First-principles data

O vacancy near the interface of SiO$_2$ with the polar basal-plane faces of 4H-SiC, model 3, a-SiO$_2$/4H-SiC(000$\bar{1}$) C-face, interface 2, 5.2 Å into the a-SiO$_2$, site bonded to 2 Si / HSE06 (remark: one site in one model; shallow levels aren't counted) / equilibrium charge state for E$_F$ = E$_{VBM}$ of 4H-SiC: 2 e / stable charge q for a Fermi energy at the 4H-SiC conduction-band edge: 0.00 e